First-principles data

[PBE0-D3(BJ)] gaseous Y(nPr)3: Y-C bond distance, center to ligand = 2.343 Å, intrinsic atomic orbital partial charge on the central yttrium = 1.18 e, central-atom Y charge from Bader charge analysis = 1.95 e
[PBE0-D3(BJ)] gaseous Y(tBu)3: Y-C bond distance, center to ligand = 2.335 Å, intrinsic atomic orbital partial charge on the central yttrium = 1.13 e, central-atom Y charge from Bader charge analysis = 1.90 e